First-principles data

At the HSEsol level, LiMgP [P-43m] shows a calculated Eg^dir of 2.18 eV, a density of 1.93 g/cc and a decomposition energy (negative if stable) of 22 meV per atom.
According to DFT-r2SCAN, NaFe2O2N [Cm, No. 8] has a maximum local magnetic moment of 3.38 μB, a saturation magnetization of 0.00 T and a ferromagnetic stabilization energy relative to the lowest competing magnetic order of -597 meV per magnetic atom.
At the r2SCAN+U level, Fe2AlTiO6 [P1, No. 1] shows a total magnetic moment per atom of 0.00 μ_B/atom.
At the DFT-r2SCAN level, NaCaGa2Sn2 [P63/mmc, No. 194] shows a bulk modulus B0 of 34 GPa.